Calculated properties

r2SCAN+rVV10 with HSE06 band edges run on MgGeP2 (100) with a ZnSiAs2 (100) overlayer, fit 2 (remark: not checked against measurements) finished: valence-band edge of ZnSiAs2 above that of MgGeP2 = 0.74 eV, conduction-band edge of ZnSiAs2 above that of MgGeP2 = 0.35 eV
r2SCAN+rVV10 with HSE06 band edges run on CeO2 (110) with a BiFeO3 (11-20) overlayer finished: valence-band edge of BiFeO3 above that of CeO2 = 0.81 eV, conduction-band edge of BiFeO3 above that of CeO2 = 0.71 eV
r2SCAN+rVV10 with HSE06 band edges run on Rh2O3 (100) with a Rb2PtS2 (001) overlayer finished: valence-band edge of Rb2PtS2 above that of Rh2O3 = -0.82 eV, conduction-band edge of Rb2PtS2 above that of Rh2O3 = -0.97 eV
hybrid DFT (HSE06) run on F-43m ZnS(110) on F-43m CuCl(110) (remark: not checked against measurements) finished: valence-band edge of ZnS above that of CuCl = -1.05 eV, conduction-band edge of ZnS above that of CuCl = 0.00 eV
r2SCAN+rVV10 with HSE06 band edges run on Ta3I7 (001) with a MnS (100) overlayer finished: valence-band edge of MnS above that of Ta3I7 = 0.59 eV, conduction-band edge of MnS above that of Ta3I7 = 2.16 eV
r2SCAN+rVV10 with HSE06 band edges run on ZnGeP2 (101) with a CuGaSe2 (101) overlayer, fit 2 (remark: this method missed its lab check) finished: valence-band edge of CuGaSe2 above that of ZnGeP2 = -0.33 eV, conduction-band edge of CuGaSe2 above that of ZnGeP2 = -0.83 eV
r2SCAN+rVV10 with HSE06 band edges run on P-6m2 InSe(0001) on Pm-3m SrZrO3(100) finished: valence-band edge of InSe above that of SrZrO3 = 0.35 eV, conduction-band edge of InSe above that of SrZrO3 = -3.40 eV
r2SCAN+rVV10 with dielectric-dependent hybrid r2SCAN band edges run on CuAlS2 (110) with a BeSe (110) overlayer, fit 2 (remark: this method missed its lab check) finished: valence-band edge of BeSe above that of CuAlS2 = -0.42 eV, conduction-band edge of BeSe above that of CuAlS2 = 0.05 eV
r2SCAN+rVV10 with HSE06 band edges run on HgCdTe2 (100) [zincblende (110)] with a GdNbO4 (110) overlayer (remark: 4f levels left out) finished: valence-band edge of GdNbO4 above that of HgCdTe2 = -2.16 eV, conduction-band edge of GdNbO4 above that of HgCdTe2 = 2.59 eV
r2SCAN+rVV10 with HSE06 band edges run on Ca4Bi2O (001) with a Sr3SiO5 (101) overlayer finished: valence-band edge of Sr3SiO5 above that of Ca4Bi2O = -3.47 eV, conduction-band edge of Sr3SiO5 above that of Ca4Bi2O = 1.22 eV
r2SCAN+rVV10 with HSE06 band edges run on YCuS2 (100) with a PbSe (100) overlayer finished: valence-band edge of PbSe above that of YCuS2 = 1.11 eV
r2SCAN+rVV10 with HSE06 band edges run on InGaO3 (0001) with a SrCO3 (001) overlayer finished: valence-band edge of SrCO3 above that of InGaO3 = 0.38 eV, conduction-band edge of SrCO3 above that of InGaO3 = 3.48 eV
r2SCAN+rVV10 with HSE06 band edges run on P3121 GaPO4(0001) on R-3c AlF3(0001) finished: valence-band edge of GaPO4 above that of AlF3 = 2.64 eV, conduction-band edge of GaPO4 above that of AlF3 = -1.39 eV
r2SCAN+rVV10 with HSE06 band edges run on AlInAs2 (100) [zincblende (110)] with a NbRuSb (110) overlayer finished: valence-band edge of NbRuSb above that of AlInAs2 = 0.85 eV, conduction-band edge of NbRuSb above that of AlInAs2 = 0.45 eV
r2SCAN+rVV10 with HSE06 band edges run on CaHI (001) with a ScAlN2 (110) [wurtzite (10-10)] overlayer finished: valence-band edge of ScAlN2 above that of CaHI = 1.58 eV, conduction-band edge of ScAlN2 above that of CaHI = 1.87 eV
r2SCAN+rVV10 with HSE06 band edges run on GeS (100) with an Al4C3 (0001) overlayer finished: valence-band edge of Al4C3 above that of GeS = 0.14 eV, conduction-band edge of Al4C3 above that of GeS = 0.59 eV
r2SCAN+rVV10 with HSE06 band edges run on R3c BiAlO3(11-20) on P-4m2 Ga2AsP(112) [zincblende (110)] finished: valence-band edge of BiAlO3 above that of Ga2AsP = -2.36 eV
r2SCAN+rVV10 with HSE06 band edges run on AlAs (110) with a KNdTe2 (10-14) overlayer (remark: 4f levels left out) finished: valence-band edge of KNdTe2 above that of AlAs = 0.36 eV, conduction-band edge of KNdTe2 above that of AlAs = -0.04 eV
r2SCAN+rVV10 with HSE06 band edges run on I41/a BaAu2O4(110) on I-42d SiO2(101) finished: valence-band edge of BaAu2O4 above that of SiO2 = 2.14 eV, conduction-band edge of BaAu2O4 above that of SiO2 = -2.68 eV
r2SCAN+rVV10 with HSE06 band edges run on GeS (100) with a LiCl (100) overlayer finished: valence-band edge of LiCl above that of GeS = -2.61 eV, conduction-band edge of LiCl above that of GeS = 3.60 eV
r2SCAN+rVV10 with HSE06 band edges run on hexagonal CdSe (10-10) with a Cs2HgO2 (001) overlayer finished: valence-band edge of Cs2HgO2 above that of CdSe = 0.80 eV, conduction-band edge of Cs2HgO2 above that of CdSe = 2.75 eV
r2SCAN+rVV10 with HSE06 band edges run on GaP (110) with a BaHfN2 (001) overlayer finished: valence-band edge of BaHfN2 above that of GaP = 1.21 eV, conduction-band edge of BaHfN2 above that of GaP = 1.14 eV
r2SCAN+rVV10 run on CuCl (110) with a BeSe (110) overlayer (remark: not checked against measurements) finished: valence-band edge of BeSe above that of CuCl = -0.99 eV, conduction-band edge of BeSe above that of CuCl = 1.06 eV
r2SCAN+rVV10 with HSE06 band edges run on Ag2SeO4 (011) with a Cu2HgSiTe4 (110) overlayer finished: valence-band edge of Cu2HgSiTe4 above that of Ag2SeO4 = 1.40 eV, conduction-band edge of Cu2HgSiTe4 above that of Ag2SeO4 = 0.06 eV
r2SCAN+rVV10 with HSE06 band edges run on WS2 (0001) with a BaNiO3 (10-10) overlayer finished: valence-band edge of BaNiO3 above that of WS2 = -0.20 eV, conduction-band edge of BaNiO3 above that of WS2 = 1.50 eV
r2SCAN+rVV10 with HSE06 band edges run on ZnSiAs2 (110) with an AlP (110) overlayer, fit 2 (remark: this method missed its lab check) finished: valence-band edge of AlP above that of ZnSiAs2 = -0.98 eV, conduction-band edge of AlP above that of ZnSiAs2 = -0.41 eV
r2SCAN+rVV10 with HSE06 band edges run on TiO2 (100) [P4_2/mnm] with a ScBO3 (10-14) overlayer finished: valence-band edge of ScBO3 above that of TiO2 = -0.22 eV, conduction-band edge of ScBO3 above that of TiO2 = 2.72 eV
r2SCAN+rVV10 with HSE06 band edges run on BeSe (110) with a rhombohedral GeTe (11-20) overlayer finished: valence-band edge of GeTe above that of BeSe = 1.73 eV, conduction-band edge of GeTe above that of BeSe = -0.90 eV
r2SCAN+rVV10 with HSE06 band edges run on P42/mnm GeO2(100) on P63/mmc WSe2(0001) finished: valence-band edge of GeO2 above that of WSe2 = -3.98 eV, conduction-band edge of GeO2 above that of WSe2 = -1.65 eV
r2SCAN+rVV10 run on F-43m BeTe(110) on F-43m InP(110) finished: valence-band edge of BeTe above that of InP = 0.12 eV
r2SCAN+rVV10 with HSE06 band edges run on Pnma Sr2Si(100) on Fm-3m HfO2(111) finished: valence-band edge of Sr2Si above that of HfO2 = 4.75 eV, conduction-band edge of Sr2Si above that of HfO2 = 0.11 eV
r2SCAN+rVV10 with dielectric-dependent hybrid r2SCAN band edges run on cubic CuI (110) with a cubic CdS (110) overlayer (remark: not checked against measurements) finished: valence-band edge of CdS above that of CuI = -1.34 eV, conduction-band edge of CdS above that of CuI = -1.67 eV